Simulation summary

At the DD-PBE0 on HSE06 geometries level, Mn_Zr in monoclinic zirconium(IV) oxide [P2_1/c] (charge -2, spin 5/2, about C1 symmetry, nucleus: Zr with 7 O at 1.97 to 2.33 Å, 3.85 Å from the atom with the most spin) (remark: hardly checked against measurements for such a metal; the isotropic part lacks core polarization) shows an axial ⁹¹Zr hyperfine coupling b (A∥ = a + 2b) of -0.19 MHz.
According to DD-PBE0 on HSE06 geometries, a Sc_Hf-Ti_Hf pair in ordered Hf0.5Zr0.5O2 [Pc] (polar orthorhombic phase, Hf and Zr in alternate (001) planes, charge 0, spin 1/2, about C1 symmetry, nucleus: Zr with 7 O at 2.03 to 2.26 Å, 3.16 Å from the atom with the most spin) (remark: hardly checked against measurements for such a metal; a lower, rearranged state exists; the isotropic part lacks core polarization) has an axial ⁹¹Zr hyperfine coupling b (A∥ = a + 2b) of -0.26 MHz.
At the DD-PBE0 on HSE06 geometries level, an Y_Hf-Zr_Hf pair in hafnium(IV) oxide [Pca2_1] (charge 0, spin 1/2, about C1 symmetry, nucleus: Zr with 7 O at 2.04 to 2.25 Å, part of the defect, 4.38 Å from the atom with the most spin) (remark: the electron may be partly the host's own; the isotropic part lacks core polarization) shows an axial ⁹¹Zr hyperfine coupling b (A∥ = a + 2b) of -0.14 MHz.
According to PBEsol on HSE06 geometries, a F_O-P_Si pair in zirconium(IV) silicate [I4_1/amd] (charge -1, spin 1/2, about C1 symmetry, nucleus: Zr with 1 F at 2.10 Å and 7 O at 2.17 to 2.33 Å, 3.47 Å from the atom with the most spin) (remark: hardly checked against measurements for such a metal; this charge is never the stable one; the orbital term is left out, and may be large; the isotropic part lacks core polarization) has an axial ⁹¹Zr hyperfine coupling b (A∥ = a + 2b) of -9.36 MHz.